Computed values

* LaZn₃As₃ (space group Pnma): r2SCAN G-modulus 40 GPa, Young's modulus (Y) 101 GPa
* CsScSe2 (space group R-3m): HSE06 calculated lowest direct bandgap 2.93 eV, calculated band gap in the presence of spin-orbit coupling 2.01 eV